DFT results

amorphous GaZnO_x (Ga/Zn = 2/1), O atom (bonded to 3 Ga; 2.37 Å from the defect) at an O vacancy with one H 2.3 Å away (charge -1; as H on metal; the missing O was bonded to 2 Ga and 1 Zn; the metals nearest to the vacant site are Zn at 1.2 Å, Ga at 1.7 Å, Ga at 2.5 Å, Ga at 3.0 Å and Ga at 3.1 Å) | r2SCAN (remark: not checked against measurements; a learned potential made the glass; metals trap two of the electrons; without the cell's charged background, about 0.2 eV higher per unit of positive charge; with the core hole its sign may differ) | initial-state O 1s binding-energy shift (relative to its element's mean in the defect-free film) 0.24 eV | initial-state O 1s binding-energy shift (relative to the same atom without the defect) -0.22 eV